Compound	Space group	Functional	Result	experiment
TaAu3Po4	P-43m	r2SCAN+rVV10 shifted to the HSE06 gap	static index of refraction (electronic only) 3.54; high-frequency dielectric constant ε_∞ 12.6; refractive index at 589 nm 4.64; photon energy at which the direct absorption coefficient reaches 1 μm⁻¹ 1.22 eV; computed absorption edge offset above E_g 0.22 eV; photon energy at which the direct absorption coefficient reaches 10 μm⁻¹ 1.73 eV	-
orthorhombic (NH4)2SO4	Pnma, orthorhombic	r2SCAN+rVV10 shifted to the HSE06 gap	static index of refraction (electronic only) 1.54; high-frequency dielectric constant ε_∞ 2.37; refractive index at 589 nm 1.55; static electronic birefringence 0.009; birefringence (λ = 589 nm) 0.010; Abbe number (ν_d) 86	refractive index = 1.523 (mascagnite, at 589 nm, anisotropic crystal)
monoclinic C2H8CaO6P2	C2/c, monoclinic	r2SCAN+rVV10 shifted to the HSE06 gap	static index of refraction (electronic only) 1.56; high-frequency dielectric constant ε_∞ 2.45; refractive index at 589 nm 1.57; static electronic birefringence 0.022; birefringence (λ = 589 nm) 0.022; Abbe number (ν_d) 76	-
monoclinic Ba2LaPuO6	P2_1/c, monoclinic	r2SCAN shifted to the HSE06 gap	static index of refraction (electronic only) 2.01; high-frequency dielectric constant ε_∞ 4.02; refractive index at 589 nm 2.05; static electronic birefringence 0.015; birefringence (λ = 589 nm) 0.016; Abbe number (ν_d) 33	-
Ca2SnO4	P42/ncm	r2SCAN shifted to the HSE06 gap	static index of refraction (electronic only) 1.85; high-frequency dielectric constant ε_∞ 3.42; refractive index at 589 nm 1.88; static electronic birefringence 0.010; birefringence (λ = 589 nm) 0.010; Abbe number (ν_d) 40	-
orthorhombic Fe3O2F2	Pmma, orthorhombic	r2SCAN+U shifted to the HSE06 gap	static index of refraction (electronic only) 1.86; high-frequency dielectric constant ε_∞ 3.45; refractive index at 589 nm 1.92; static electronic birefringence 0.067; birefringence (λ = 589 nm) 0.095; photon energy at which the direct absorption coefficient reaches 1 μm⁻¹ 2.72 eV	-
trigonal Tl2TiF6	P-3m1, trigonal	r2SCAN shifted to the HSE06 gap	static index of refraction (electronic only) 1.80; high-frequency dielectric constant ε_∞ 3.22; refractive index at 589 nm 1.83; static electronic birefringence 0.031; birefringence (λ = 589 nm) 0.033; Abbe number (ν_d) 34	-
orthorhombic KMnF3	Imma, orthorhombic	r2SCAN+U shifted to the HSE06 gap	static index of refraction (electronic only) 1.47; high-frequency dielectric constant ε_∞ 2.17; refractive index at 589 nm 1.48; static electronic birefringence 0.002; birefringence (λ = 589 nm) 0.003; Abbe number (ν_d) 75	KMnF3 (cubic perovskite, Pm-3m): electronic permittivity = 2.1; KMnF3 (cubic, Pm-3m): refractive index = 1.4472 (at 579.1 nm, 298 K)
monoclinic C3H7N3O3S	P2_1/c, monoclinic	r2SCAN+rVV10 shifted to the HSE06 gap	static index of refraction (electronic only) 1.61; high-frequency dielectric constant ε_∞ 2.58; refractive index at 589 nm 1.62; static electronic birefringence 0.102; birefringence (λ = 589 nm) 0.106; Abbe number (ν_d) 60	-
cubic Cs2KMoCl6	Fm-3m, cubic	r2SCAN+U+rVV10 shifted to the HSE06 gap	static index of refraction (electronic only) 1.76; high-frequency dielectric constant ε_∞ 3.09; refractive index at 589 nm 1.79; Abbe number (ν_d) 30; photon energy at which the direct absorption coefficient reaches 1 μm⁻¹ 4.40 eV; computed absorption edge offset above E_g 0.75 eV	-
kesterite Cu2ZnGeSe4	-	r2SCAN shifted to the HSE06 gap	static index of refraction (electronic only) 3.09; high-frequency dielectric constant ε_∞ 9.53; refractive index at 589 nm 4.03; static electronic birefringence 0.002; birefringence (λ = 589 nm) 0.419; photon energy at which the direct absorption coefficient reaches 1 μm⁻¹ 1.12 eV	-
monoclinic CsAgPuBr5	C2/c, monoclinic	r2SCAN+rVV10 shifted to the HSE06 gap	static index of refraction (electronic only) 1.77; high-frequency dielectric constant ε_∞ 3.12; refractive index at 589 nm 1.80; static electronic birefringence 0.018; birefringence (λ = 589 nm) 0.020; Abbe number (ν_d) 30	-